DFT results

crystal  case  method  remark  result
the reaction C2H5* → CH3CH* + H* on Si-terminated HfSi(210) (axes b < c < a)  -  rev-vdW-DF2  -  length of the breaking C-H bond in the transition state 1.62 Å; magnitude of the imaginary frequency at the transition state in the rigid-slab approximation 828 cm⁻¹; net Bader charge on the adsorbate in the activated complex -1.23 e; zero-point vibrational energy correction to the forward reaction barrier -0.17 eV
reaction of adsorbed cyclo[CH2CH2CHCHCH2CHCHCH] with adsorbed O to adsorbed cyclo[CCHCH2CH2CHCHCH2CH] and OH on Pt(111)  -  rev-vdW-DF2  -  length of the breaking C-H bond in the transition state 1.44 Å; d_TS(H-O), forming bond 1.34 Å; magnitude of the imaginary frequency at the transition state in the rigid-slab approximation 1690 cm⁻¹; net Bader charge on the adsorbate in the activated complex -0.49 e; zero-point vibrational energy correction to the forward reaction barrier -0.17 eV
the reaction Ru(cod)(CO)3* + O* → Ru(cyclo[CCH2CH2CHCHCH2CH2CH])(CO)3* + OH* on Ru(0001) precovered with 7.5 O per nm²  1.59 nm² cell, cod: 1,5-cyclooctadiene  rev-vdW-DF2  -  length of the breaking C-H bond in the transition state 1.35 Å; d_TS(H-O), forming bond 1.20 Å; magnitude of the imaginary frequency at the transition state in the rigid-slab approximation 1203 cm⁻¹; net Bader charge on the adsorbate in the activated complex -1.13 e; zero-point vibrational energy correction to the forward reaction barrier -0.16 eV
reaction Ni(iPr-amd)2* → Ni(CH3CH(CH3)NC(CH2)NCH(CH3)CH3)(iPr-amd)* + H* on Ni/Si-terminated NiSi(111) precovered with 3.9 Cl per nm²  1.54 nm² cell, iPr-amd: N,N'-diisopropylacetamidinate  rev-vdW-DF2  the saddle has no imaginary mode on a rigid slab; the surface itself rearranges; the layer rearranges into a higher form than its reference, and a lower one may exist; the search may have missed a lower arrangement of the layer  length of the breaking C-H bond in the transition state 2.31 Å; net Bader charge on the adsorbate in the activated complex -2.00 e; zero-point vibrational energy correction to the forward reaction barrier -0.16 eV
reaction Co(tmeda)Cl2* → Co(CH3N(CH2)CH2CH2N(CH3)CH3)Cl2* + H* on Si-terminated CoSi2(111) precovered with 8.1 Cl per nm²  1.49 nm² cell, tmeda: tetramethylethylenediamine  rev-vdW-DF2  the barrier may be far too high, as the path may not begin at the reactant's lowest pose; the surface itself rearranges  length of the breaking C-H bond in the transition state 1.53 Å; magnitude of the imaginary frequency at the transition state in the rigid-slab approximation 981 cm⁻¹; net Bader charge on the adsorbate in the activated complex 0.26 e; zero-point vibrational energy correction to the forward reaction barrier -0.13 eV
*CH3CHCH2 → *CH2CHCH2 + *H on the N/Ti-terminated TiN(100) facet  -  rev-vdW-DF2  -  length of the breaking C-H bond in the transition state 1.49 Å; magnitude of the imaginary frequency at the transition state in the rigid-slab approximation 1186 cm⁻¹; net Bader charge on the adsorbate in the activated complex -0.16 e; zero-point vibrational energy correction to the forward reaction barrier -0.13 eV
CH3NC(CH3)NC(ads) → CH2NC(CH3)NC(ads) + H(ads) on the Co(0001) surface  -  rev-vdW-DF2  -  length of the breaking C-H bond in the transition state 1.54 Å; magnitude of the imaginary frequency at the transition state in the rigid-slab approximation 953 cm⁻¹; net Bader charge on the adsorbate in the activated complex -0.84 e; zero-point vibrational energy correction to the forward reaction barrier -0.16 eV
surface step CH2CHCCCHCHC* + O* → CHCHCCCHCHC* + OH* on the (100) face of iridium  -  rev-vdW-DF2  -  length of the breaking C-H bond in the transition state 1.38 Å; d_TS(H-O), forming bond 1.27 Å; magnitude of the imaginary frequency at the transition state in the rigid-slab approximation 1560 cm⁻¹; net Bader charge on the adsorbate in the activated complex -1.40 e; zero-point vibrational energy correction to the forward reaction barrier -0.16 eV